Calculated properties

low-density amorphous InGaZnO4 (5.53 g/cm³), In atom (neighbours O at 2.10, 2.12, 2.18, 2.26 and 2.50 Å; nearest metal Ga at 2.99 Å; 1.72 Å from the defect) with the most spin in its sphere at an O vacancy (charge +1; the missing O was bonded to 3 In and 1 Ga; nearest metals In at 1.7 Å, Ga at 2.0 Å, In at 2.5 Å, In at 2.5 Å and Zn at 3.3 Å) by HSE06 on r²SCAN geometries (remark: not checked against measurements; a learned potential made the glass; this method's Ga and In couplings were 30 to 70% too small in two measured radicals; the isotropic part lacks core polarization; this form is never the stable one in HSE06) => Fermi contact term for ¹¹⁵In 1979 MHz, ¹¹⁵In HFCC (smallest-magnitude principal component) 1906 MHz, middle eigenvalue of the In-115 hyperfine matrix (ordered by magnitude) 1906 MHz, ¹¹⁵In A-tensor principal value (largest by absolute value) 2125 MHz